DFT results

crystal	case	theory	remark	⁶⁷Zn principal hyperfine coupling constant (smallest in magnitude) [MHz]	principal component of A(⁶⁷Zn) with the second-largest absolute value [MHz]	largest-magnitude principal value of the ⁶⁷Zn hyperfine tensor [MHz]
zinc oxide (ZnO)	vacancy on the zinc sublattice (VZn), charge 0, spin 1, about Cs symmetry, nucleus: Zn with 4 O at 1.94 to 2.00 Å, 2.0 Å from the atom with the most spin, mean of 2 alike, the higher in isotropic coupling's size of 2 such	HSE06	the isotropic part lacks core polarization	-8.64	-9.11	-11.7